Computed values

| Crystal | Case | Theory | Remark | log10 of the high-pressure-limit rate constant (cm³ molecule⁻¹ s⁻¹) at 100 °C | log10 of the high-pressure-limit rate constant (cm³ molecule⁻¹ s⁻¹) at 200 °C | log10 of the high-pressure-limit rate constant (cm³ molecule⁻¹ s⁻¹) at 300 °C | log10 of the high-pressure-limit rate constant (cm³ molecule⁻¹ s⁻¹) at 400 °C |
|---|---|---|---|---|---|---|---|
| gas-phase reaction Mo(cyclo[CH2CHCHCHCHCHCH])(CO)2 + C6H5OH → MoH(cyclo[CH2CHCHCHCHCHCH])(OC6H5)(CO)2 | second reactant: a molecular model of a phenolic hydroxyl; surface modeled: an oxidised carbon mask, or a resist | transition-state theory with Eckart tunneling on PW6B95-D3(BJ)//ωB97X-D3(BJ) | not checked against measurements | -16.9 | -16.7 | -16.6 | -16.5 |
| gas-phase abstraction from AlH(CH₃)₂ by OH to form AlH(CH₂)(CH₃) and H₂O | - | transition-state theory with Eckart tunneling on PW6B95-D3(BJ)//ωB97X-D3(BJ) | in ωB97M-V at 300 °C it's limited by collisions, so only an upper bound; overstated, as the saddle lies below the reactants; the pair may be trapped as a complex | -9.2 | -9.2 | -9.1 | -9.1 |
| gas-phase reaction CH3C(O)OH + cyclo[CH2SiH2CH2SiH2] → CH3SiH2CH2SiH2OC(CH3)O | second reactant: a molecular model of a carbosilane ring of two Si; surface modeled: a low-k organosilicate | transition-state theory with Eckart tunneling on r²SCAN-D4//ωB97X-D3(BJ) | not checked against measurements | -26.4 | -24.1 | -22.6 | -21.4 |
| protolytic elimination of HCl from WO₂Cl₂ + HCOOH to form WO₂(HCOO)Cl in the gas phase | - | transition-state theory with Eckart tunneling on PBE0-D3(BJ)//ωB97X-D3(BJ) | the same calculation in ωB97M-V missed its lab check on rates; a lower saddle may exist | -19.2 | -18.1 | -17.4 | -16.8 |
| gas-phase reaction SiCl3(CH2CH2CH3) + cyclo[OSiH2OSiH2OSiH2] → SiCl2(CH2CH2CH3)(OSiH2OSiH2OSiH2Cl) | second reactant: a molecular model of a siloxane ring of three Si; surface modeled: silica | transition-state theory with Eckart tunneling on r²SCAN-D4//ωB97X-D3(BJ) | not checked against measurements; part of the path wasn't followed, so the barrier may be higher | -32.9 | -29.2 | -26.8 | -25.0 |
| protolytic elimination of CH₄ from SiCl(CH₃)₃ + HCOOH to form SiCl(CH₃)₂(OCHO) in the gas phase | - | transition-state theory with Eckart tunneling on PBE0-D3(BJ)//ωB97X-D3(BJ) | the same calculation in ωB97M-V missed its lab check on rates | -35.2 | -31.0 | -28.2 | -26.3 |
| gas-phase abstraction Si(CH3)3(N(CH3)2) + H → Si(CH3)3(N(CH2)(CH3)) + H2 | - | transition-state theory with Eckart tunneling on PW6B95-D3(BJ)//ωB97X-D3(BJ) | - | -11.0 | -10.9 | -10.8 | -10.8 |
| abstraction GeH₄(g) + H(g) → GeH₃(g) + H₂(g) | - | transition-state theory with Eckart tunneling on r²SCAN-D4//ωB97X-D3(BJ) | - | -8.8 | -8.9 | -8.9 | -9.0 |
| protolytic elimination of HCl from TaCl₅ + N₂H₄ to form Ta(NH₂NH)Cl₄ in the gas phase | - | transition-state theory with Eckart tunneling on CCSD(T)//ωB97X-D3(BJ) | the same calculation in ωB97M-V missed its lab check on rates; overstated, as the saddle lies below the reactants; its basis overbinds saddles with such heavy atoms, so the barrier is probably too low | -14.9 | -15.0 | -15.0 | -15.0 |
| the gas-phase reaction Zr(N(CH3)2)4 + cyclo[NHSiH2NHSiH2] → Zr(cyclo[NSiH2NHSiH2])(N(CH3)2)3 + HN(CH3)2 | second reactant: a molecular model of a silazane ring of two Si; surface modeled: silicon nitride | transition-state theory with Eckart tunneling on ωB97M-V//ωB97X-D3(BJ) | not checked against measurements; a structure keeps a stray imaginary mode; overstated, as the saddle lies below the reactants | -15.5 | -15.5 | -15.5 | -15.5 |
| gas-phase oxidative addition of H₂O to Ir(CH₂CHCH₂)(CO)₃ to form IrH(CH₂CHCH₂)(OH)(CO)₃ | - | transition-state theory with Eckart tunneling on PW6B95-D3(BJ)//ωB97X-D3(BJ) | the same calculation in ωB97M-V missed its lab check on rates; may be far slower at low pressure | -39.8 | -34.3 | -30.6 | -27.9 |
| the gas-phase addition Ta((CH3)3CN)(N(CH3)2)3 + H2 → TaH((CH3)3CNH)(N(CH3)2)3 | - | transition-state theory with Eckart tunneling on r²SCAN-D4//ωB97X-D3(BJ) | not checked against measurements; may be far slower at low pressure | -25.2 | -22.5 | -20.7 | -19.3 |
| gas-phase reaction SiCl3(CH2CH2CH3) + cyclo[OSiH2OSiH2OSiH2OSiH2] → SiCl2(CH2CH2CH3)(OSiH2OSiH2OSiH2OSiH2Cl) | second reactant: a molecular model of a siloxane ring of four Si; surface modeled: silica | transition-state theory with Eckart tunneling on r²SCAN-D4//ωB97X-D3(BJ) | not checked against measurements; part of the path wasn't followed, so the barrier may be higher | -33.3 | -29.8 | -27.5 | -25.8 |
| the gas-phase protolysis BCl3 + (CH3)2NNH2 → BCl2NHN(CH3)2 + HCl | - | transition-state theory with Eckart tunneling on CCSD(T)//ωB97X-D3(BJ) | the same calculation in ωB97M-V missed its lab check on rates | -16.9 | -16.5 | -16.2 | -15.9 |
| the gas-phase oxygen transfer Pt(CH3)2 + N2O → PtO(CH3)2 + N2 | - | transition-state theory with Eckart tunneling on ωB97M-V//ωB97X-D3(BJ) | this method missed its lab check on rates | -27.7 | -24.5 | -22.4 | -20.9 |
| gas-phase oxidative addition of CH₄ to Co(CO)₂(NO) to form CoH(CH₃)(CO)₂(NO) | - | transition-state theory with Eckart tunneling on PBE0-D3(BJ)//ωB97X-D3(BJ) | the same calculation in ωB97M-V missed its lab check on rates; spin-contaminated; may be far slower at low pressure | -31.1 | -27.3 | -24.8 | -23.0 |